DFT results

| crystal | symmetry | system | theory | remark | result |
|---|---|---|---|---|---|
| a free-standing (110) film of 2 cation layers cut from α-PbO2-type (Pbcn) GeO2 | - | indexed on a 4.3 × 5.3 × 4.8 Å cell, bare | r²SCAN on r²SCAN+rVV10 geometries | not checked against measurements | surface formation energy (mean of both faces) 1.31 J/m2; excess energy over the rutile-type (P42/mnm) bulk crystal 779.6 meV per cation; parent-crystal energy referenced to the bulk P42/mnm rutile phase 108.8 meV per cation; magnitude of the vacuum-level step across the film 0.00 eV |
| alpha-Al2O3 | R-3c | Ge on Al's site next to Si on Al's site, charge +1, spin 1/2, about C1 symmetry, nucleus: O with 3 Al at 1.85 to 1.97 Å and 1 Ge at 1.94 Å, 1.94 Å from the atom with the most spin | r²SCAN on HSE06 geometries | this charge is never the stable one | net spin within the atom's Voronoi cell 0.116 electrons |
| hexagonal elemental ruthenium (Ru) | #194 | Mn_Ru-O_i pair, 96-site supercell, 1.77 Å apart, sharing no host neighbours, O beside 3 Ru | DFT (r2SCAN) | - | V_rel(pair) − ΣV_rel(isolated defects) -2.0 Å^3; maximum host-atom displacement 0.19 angstrom; net Bader charge of manganese 0.81 e; shortest Mn-Ru interatomic distance 2.42 angstrom; displacement of Mn from the ideal lattice site 0.39 angstrom; net Bader charge of oxygen -0.99 e |
| cubic carbon (C) | #227 | Sn-vacancy complex, charge +1, spin 1/2, about C2h symmetry, nucleus: C with 3 C at 1.51 to 1.52 Å and 1 Sn at 2.10 Å, 2.85 Å from the atom with the most spin, mean of 4 alike | hybrid DFT (HSE06) | - | ¹³C Fermi contact term a 21.2 MHz; ¹³C anisotropic hyperfine parameter b (A∥ = a + 2b) 8.63 MHz; net spin within the atom's Voronoi cell 0.069 electrons; integrated s spin density inside the atomic PAW sphere 0.004 electrons; p-projected spin magnetization within the atom's PAW sphere 0.045 electrons |
| t-Hf0.5Zr0.5O2 (001) slab in vacuum (P42/nmc, 8 cation layers) | - | indexed on a 3.6 × 3.6 × 5.2 Å cell, Hf and Zr in alternate planes, with 2 H2O taken up on each face per 26 Å² cell | r²SCAN+rVV10 | not checked against measurements; it may have no barrier to the lower form; sensitive to the arrangement of H; only metastable; the k-mesh can miss a band edge | electron affinity (E_vac − bulk E_C), higher-E_vac face 1.43 eV; electron affinity χ of the lower-E_vac face, referenced to the bulk conduction band minimum 0.60 eV |
| clean, distorted cubic TaN(100) surface | - | C atom (bonded to H, 2 C and Mg; one of 4 alike) of intact adsorbed MgCp2, coverage 0.65 per nm² | PBEsol ΔSCF on r²SCAN+rVV10 geometries | its lab check passed, but had no case like this; the thin slab distorts; the surface is metastable, as it has a lower form; partly dissociated, with a bond stretched by over 18%; the slab is probably too thin, so it may be 0.4 eV off | BE(C 1s) relative to the Fermi edge with single-line experimental calibration 285.17 eV |
| cubic ordered Mg0.25Zn0.75Se | #215 | Zn-site Nb, an ordered alloy, with the pure elements as reservoirs | r²SCAN with HSE06 band edges | not checked against measurements | ΔH_f (E_F = E_VBM + E_g/2) 1.43 eV; lowest-formation-energy charge state at midgap 1 e |
| acetylacetone (Hacac) adsorbed on the Ir(100) surface | - | Hacac: acetylacetone (enol) | detailed balance with unit sticking on optB88-vdW//rev-vdW-DF2 | the same calculation in rev-vdW-DF2 missed its lab check on binding energies | log10(k_d/s⁻¹) for desorption at 200 °C -2.9; log10(k_d/s⁻¹) for desorption at 300 °C 1.1; log10(k_d/s⁻¹) for desorption at 400 °C 3.9 |